r2SCAN+rVV10 on r2SCAN geometries gives brittle cleavage along a (001) sheet of Cr solutes occupying Mo lattice sites in molybdenum disilicide (space group No. 139) (C11b structure, 2.44 Cr per nm² or 1 per 4 primitive cells of the plane, neutral cell, cut between atomic planes 1.33 Å apart, with Si outermost on both sides) (remark: not checked against measurements) a change in the relaxed work of separation per Cr atom (its segregation energy from the crystal to the new surface, negative if it embrittles) of -0.19 eV, a relative change in the relaxed work of separation (from the pure crystal's) of -1.3 % and a relaxed work of separation (both faces together) of 5.40 J/m².

LAK on r2SCAN+rVV10 geometries gives 2H-MoTe$_{2}$:Br (P63/mmc, [Br] = 5.4×10²⁰ cm⁻³, 2.08% of Te sites) (bulk layered crystal, periodic array of neutral dopants, at the undoped r2SCAN+rVV10 lattice, site symmetry m, no spin-orbit coupling) (remark: not checked against measurements; another form is close in energy, and other methods may prefer it) a dopant scattering potential for electrons (rms matrix element times cell volume, between states 0.59 Å⁻¹ apart and 0.02 eV from the band edge) of 39 eV Å³.

rev-vdW-DF2 predicts that N$_{2}$H$_{4}$ adsorbed on the (10$\bar{1}$5) face of ruthenium already covered with 1.8 cyclopentadienyl ligands per square nanometer (1.69 nm² cell) has a net Bader charge on the adsorbate of 0.14 e, a work function change on adsorption of -0.61 eV and a highest harmonic wavenumber of the adsorbate of 3406 cm-1.

r2SCAN+rVV10 predicts that wurtzite AlN with As on 2.08% of the anion sites (stress-free, Al48N47As cell, lowest unconstrained path found for polarization reversal in 48 formula units) (remark: not checked against measurements) has a switching barrier of 88.3 meV per formula unit.

rev-vdW-DF2//r2SCAN+rVV10 gives the reaction Ni* + ZrCl4(g) → [1 Zr in Ni's place, with 2 Cl adsorbed]* + NiCl2(g) at a top Ni atom (originally bonded to 5 O) on NiO (100) surface, no adsorbates (1.38 nm² cell) (remark: not checked against measurements) a reaction energy of the conversion of -1.62 eV.

r2SCAN+rVV10 predicts that one Se atom on free-standing monolayer h-BN with a four-atom hole (one N and its three neighbours) whose 6 rim atoms each carry one H (at the transition state for passing through) has a net spin moment of 0.00 μB.

LAK on r2SCAN geometries predicts that an O atom (bonded to 1 In and 2 Ga; 3.05 Å from the defect) at an O vacancy (charge 0; the missing O was bonded to 1 In and 2 Ga; nearest metals Ga at 1.6 Å, Ga at 1.6 Å, In at 2.3 Å, Ga at 3.5 Å and Ga at 3.8 Å) in non-crystalline In–Ga–Zn oxide with [In]:[Ga]:[Zn] = 2:3:1 (remark: such values missed their lab check; a learned potential made the glass) has a quadrupole coupling C_Q of ¹⁷O of 5.48 MHz.

r2SCAN molecular dynamics predicts that the recoil ejection of O from the surface of clean (110) face of rutile SnO$_{2}$ (kick 50° from the outward normal at a random open azimuth to the O atom, which has 2 O-Sn bonds to the surface and is outermost, 1.29 nm² cell at 0 K) (remark: not checked against measurements; not converged with the k-mesh; a weaker kick sends it skimming sideways, and might free it in the end; from the kinematics of one elastic head-on hit from behind, so not a sputtering threshold) has a minimum He ion energy to give the threshold recoil of 11.2 eV, a minimum Ne ion energy to give the threshold recoil of 7.28 eV, a minimum Ar ion energy to give the threshold recoil of 8.80 eV, a minimum Kr ion energy to give the threshold recoil of 13.3 eV, a minimum Xe ion energy to give the threshold recoil of 18.6 eV and a minimum electron energy to give the threshold recoil of 49.9 keV.

r2SCAN+rVV10 gives the reaction AlMe2* → AlMe* + Me* (further dissociation; following AlMe3 → AlMe2* + Me*; the grafted Al is bonded to two O and one Zn of the surface) on wurtzite-structured ZnO(10$\bar{1}$0) with no adsorbates (1.34 nm² cell) a Bader charge of the reacting Zn atom at the transition state of 1.23 e, a Bader charge of the reacting O atom at the transition state of -1.32 e, a Bader charge of the reacting Al atom at the transition state of 2.46 e and a Bader charge of the reacting C atom at the transition state of -0.35 e.

DFT (r2SCAN) predicts that an O atom (bonded to 1 In and 3 Zn; 3.70 Å from the defect) at an O vacancy holding one H (charge -1; as H on metal; the missing O was bonded to 1 In and 3 Zn; nearest metals Zn at 1.9 Å, Zn at 2.1 Å, In at 2.3 Å, Zn at 2.4 Å and Zn at 2.8 Å) in amorphous indium zinc oxide with an atomic In:Zn ratio of 1:2 (remark: not checked against measurements; a learned potential made the glass; it may ionize in a larger cell; metals trap two of the electrons, and in HSE06 such forms are almost never as stable as charge +1; without the cell's charged background, about 0.2 eV higher per unit of positive charge; with the core hole its sign may differ) has an initial-state O 1s binding-energy shift (relative to its element's mean in the defect-free film) of 0.01 eV and an initial-state O 1s binding-energy shift (relative to the same atom without the defect) of -0.15 eV.

ωB97M-V/SMD//B3LYP-D4 gives the third transition state in the aqueous cleavage of the Si-Sb bond of SiH2(OH)-SbH2 (a cluster model of antimony-doped silicon) by NH2O⁻ (3 further explicit waters, etchant at 1 mol/L, associative path; at this point: H transfer) an intrinsic atomic orbital charge on the central Si of 1.34 e and an intrinsic atomic orbital charge on the leaving Sb of -0.19 e.

DFT (r2SCAN) predicts that vacancy-mediated Mo diffusion in tantalum diboride (space group No. 191) (on Ta's site, paired with a vacancy of Ta) (remark: not checked against measurements; the ideal crystal is unstable in this method; activation energies built on it missed their lab check) has a migration barrier (within the (001) plane) of 5.61 eV, a upper bound on the migration barrier (in all three dimensions) of 8.19 eV and a top of the highest hop in which the guest moves (above the lowest guest-vacancy pair) of 4.79 eV.

LC-ωPBE-D3(BJ)/SMD//B3LYP-D4 gives hydrolytic Si–O cleavage facilitated by aqueous F⁻ in a SiF$_{3}$-OSi(OH)$_{3}$ cluster representing SiO$_{2}$ (3 further explicit waters, etchant at 1 mol/L, associative path) (remark: this method missed its lab check) a Gibbs energy of the product complex relative to the separated reactants (25 °C) of -18.0 kJ/mol.

r2SCAN ΔSCF on r2SCAN+rVV10 geometries predicts that an F atom (in FS; bonded to S) of reacted SF6 (split into FS (on Ta) and 5 × F (on Ta)) on clean Ta(110) surface (coverage 0.81 per nm²) (remark: its lab check passed, but had no case like this; other products may be lower) has a core-level F 1s binding energy (from the Fermi level, calibrated to one measured line) of 683.45 eV.

DD-PBE0 on HSE06 geometries predicts that a Ru interstitial defect ($\mathrm{Ru_{i}}$) in α-alumina (charge 0, spin 1, about S6 symmetry, nucleus: Ru with 2 Al at 2.20 Å and 6 O at 2.22 Å, part of the defect and with the most spin) (remark: transition-metal guests' couplings missed their lab check; the ground state is unsure; the orbital term is left out, and may be large) has an isotropic ¹⁰¹Ru hyperfine coupling a of 131 MHz and an axial ¹⁰¹Ru hyperfine coupling b (A∥ = a + 2b) of 5.67 MHz.

LAK with a full core hole on r2SCAN geometries predicts that an O atom (neighbours Ga at 1.85 Å (which has 4 O), In at 2.15 Å (5 O), In at 2.28 Å (6 O)) in amorphous In-Ga-Zn oxide (In:Ga:Zn = 3:2:1) (defect-free, quenched sample 6, 1 eV broadening, energy scale calibrated to ZnO's measured peak) (remark: not checked against measurements; a learned potential made the glass) has a peak cross-section of the O K-edge absorption (1st of 2 peaks) of 1.14 Mb and a peak cross-section of the O K-edge absorption (2nd of 2 peaks) of 0.88 Mb.